With r2SCAN meta-GGA, we obtain for V4Ru5Cu (space group P4/mmm) an ε_2^inter(3 eV) of 33 and an ε_2^inter(5 eV) of 11.
With r2SCAN meta-GGA, we obtain for NpRh2Ge2 (space group I4/mmm) an ε_2^inter(3 eV) of 13 and an ε_2^inter(5 eV) of 8.3.